First-principles data

Task: estimate the rev-vdW-DF2 result for solid Rh(C6H10)(C5H5) (C6H10 has SMILES C=CCCC=C) (molecular crystal, space group Pc, 2 formula units per primitive cell, hypothetical packing copied from the Co analogue, an ordered model of a disordered crystal).
Answer: mean Rh-C bond length 2.198 Å, shortest intermolecular C-H contact 2.65 Å, shortest intermolecular H-H contact 2.11 Å, shortest intermolecular C-C contact 3.54 Å and shortest intermolecular Rh-C contact 3.91 Å